Task: estimate the DFT-PBEsol result for B diffusion along the coincidence interface of Mo(110) with Si-terminated 3C-SiC(111) (6:5 surface unit cells, twist angle 19.5°, in-plane strain in SiC of 2.3% and 0.2%) (remark: the same calculation in r2SCAN missed its lab check; an idealized interface).
Answer: ΔE_sub of B relative to the most stable B state there 0.56 eV

Q: What does DFT-r2SCAN give for Co diffusion in bulk Cu (remark: this method missed its lab check)?
A: The Qd, including any defect formation is 1.98 eV.

Q: What does DFT-HSE06 give for a Pt_Zn center in MgSe₈Zn₇ [F4̄3m] (chemically ordered alloy, 4b site, 4 Se neighbors, mean bond length 2.47 Å)?
A: The nearest-neighbor Pt-Se distance (charge state -2) is 2.46 Å and the displacement of Pt from the lattice site in charge state -2 is 0.76 Å.

Q: What does DFT-r2SCAN give for interstitial H next to interstitial O in monoclinic HfO2 [P21/c] (net spin 1 μB at charge +2 and 0 μB at charge +1, in a metastable form at charge +1) (remark: the pair isn't bound at some charges; one charge is only metastable; from an extrapolated curve; such values missed their lab check)?
A: The relaxation energy in charge state +2, from the equilibrium geometry of charge state +1 is 1.09 eV.